r²SCAN+rVV10 predicts that C$_{20}$H$_{24}$N$_{2}$ in P$\bar{1}$ has a modulus of rigidity of 4.2 GPa, an E of 11.2 GPa, a Poisson's coefficient ν of 0.32, a ρ$_{calc}$ of 1.21 g/cm3, a bulk modulus B of 9.7 GPa and an A^U of 6.3.
r²SCAN+rVV10 predicts that At$_{2}$BrRb$_{3}$ in Immm has an energy above the ground-state hull of 15 meV per atom, a ρ$_{calc}$ of 4.36 g/cm3 and a formation energy per atom including spin-orbit coupling of -1.580 eV/atom.
DFT-r2SCAN predicts that Ba2AgAl2 in C2/c has a Drude plasma frequency of 2.08 eV, an rms electron group velocity at E$_{F}$ of 3.13 ×10⁵ m/s, a ρ$_{0λ}$ product of 38.0 ×10⁻¹⁶ Ω m², a minimum plasma frequency of 1.63 eV, a maximum Drude plasma frequency of 2.60 eV and a product of resistivity and electron mean free path along the most favourable axis of 25.6 ×10⁻¹⁶ Ω m².
DFT-HSE06 predicts that Pt$_{3}$Te$_{2}$ in R32 has a computed band gap of 0.00 eV.
DFT-r2SCAN gives AlGa$_{2}$O$_{6}$Sc in C2/c an elastic tensor component C$_{44}$ of 116 GPa, an elastic tensor component C$_{55}$ of 85.9 GPa, an elastic tensor component C$_{66}$ of 52.7 GPa, an elastic tensor component C$_{15}$ of 8.3 GPa, an elastic tensor component C$_{25}$ of 24.1 GPa and an elastic tensor component C$_{35}$ of -14.8 GPa.
DFT-r2SCAN gives Ba$_{2}$GeMg$_{4}$Sn$_{3}$ in P$\bar{4}$m2 a V/N of 28.3 Å³/atom.
DFT-r2SCAN gives Hf$_{3}$Se in I$\bar{4}$ a ⟨q$_{Bader}$⟩(Hf) of 0.56 e and a ⟨q$_{Bader}$⟩(Se) of -1.68 e.
DFT-r2SCAN predicts that Rh$_{5}$Zr$_{3}$ in Cmmm has a nearest-neighbour Zr–Rh distance of 2.64 Å.
DFT-r2SCAN gives La2Ti3O9 in P21 a computed dE_g^dir/d ln V of 2.12 eV and a bulk modulus B of 78.7 GPa.
DFT-r2SCAN gives Mo$_{3}$Nb$_{2}$W$_{2}$ in C2/m an elastic tensor component C$_{44}$ of 93.4 GPa, an elastic tensor component C$_{55}$ of 113 GPa, an elastic tensor component C$_{66}$ of 92.4 GPa, an elastic tensor component C$_{15}$ of -25.1 GPa, an elastic tensor component C$_{25}$ of 0.6 GPa and an elastic tensor component C$_{35}$ of 25.2 GPa.
DFT-r2SCAN predicts that FeGaMn in I4mm has a J$_{s}$ of 1.75 T and a spin polarisation at the Fermi level of -62 %.
DFT-r2SCAN predicts that Zr4Al2CN in P-3m1 has a mean Bader basin volume V$_{Bader}$ of Zr of 14.6 Å^3, a mean Bader basin volume V$_{Bader}$ of Al of 25.0 Å^3, a mean Bader basin volume V$_{Bader}$ of C of 14.2 Å^3 and a mean Bader basin volume V$_{Bader}$ of N of 12.5 Å^3.